{"formula": "trigonal Mg3Y3AuAgCu", "sg": "P3", "case": "neutral silver-on-magnesium antisite (AgMg), 27 atoms/cell", "xc": "PBEsol", "electronic density of states near the Fermi level (within about 0.4 eV) [states/eV per atom]": 0.789}
{"formula": "SrMg2Zn2In2", "sg": "R-3m", "case": "(11-20) surface, 4.6 Å film", "xc": "GAM", "work function φ [eV]": 3.57}
{"formula": "YRhAl5", "sg": "P4/mmm", "case": "Cd substituting for Al (12-fold site), 10% Cd", "xc": "PBEsol+DMFT", "maximum dynamically screened moment of a d shell in the paramagnetic state [Bohr magnetons]": 0.015, "maximum equal-time d-shell moment [Bohr magnetons]": 1.101}
{"formula": "tetragonal VMoO5", "sg": "P4/n", "case": "magnesium incorporated on the molybdenum sublattice (Mg_Mo), site fraction 1/4", "xc": "PBEsol+DMFT", "maximum dynamically screened moment of a d shell in the paramagnetic state [Bohr magnetons]": 0.010, "maximum equal-time d-shell moment [Bohr magnetons]": 1.479}
{"formula": "orthorhombic NbMo4", "sg": "Fmmm", "xc": "PET-MAD-S 1.6 (machine-learned potential)", "volume [Å3/atom]": 16.2}
{"formula": "BiSeBr", "case": "2D form", "xc": "HSE06", "a [Å]": 4.151, "vertical height h between the lowest and highest atoms [Å]": 3.412}
{"formula": "trigonal TaReSi", "sg": "P31m", "xc": "HSE06", "electronic density of states near the Fermi level (within about 0.4 eV) [states/eV per atom]": 0.458}
{"formula": "orthorhombic CuInTe2", "sg": "Pmn21", "case": "neutral native copper interstitial (Cu_i), 32-atom supercell, referenced to the pure elements", "xc": "r2SCAN", "E_form [eV]": 1.11}
{"formula": "tetragonal Cd5S4Se", "sg": "I-4", "case": "(100)-oriented surface, 4.6 Å thin film", "xc": "r2SCAN", "EA [eV]": 4.46}
{"formula": "tetragonal CoPd2Ni9", "sg": "P4/mmm", "case": "neutral palladium-on-nickel antisite (PdNi) (site 2 of 4), 48 atoms/cell", "xc": "r2SCAN", "electronic density of states near the Fermi level (within about 0.4 eV) [states/eV per atom]": 1.100, "spin polarisation near the Fermi level [%]": -73.97, "total spin moment ms of the cell [Bohr magnetons]": 38.63, "highest spin moment of any atom [Bohr magnetons]": 2.109}
{"formula": "Sr2SbBr", "sg": "I41/amd", "xc": "PBEsol", "volume [Å3/atom]": 34.8}
{"formula": "CoPdNi3", "sg": "Cm", "xc": "r2SCAN", "a [Å]": 8.420, "b-axis lattice constant [Å]": 2.554, "c-axis lattice parameter [Å]": 6.208, "crystal density [g cm⁻³]": 9.809, "mean NN distance [Å]": 2.451, "conventional unit-cell parameter β [°]": 120.0}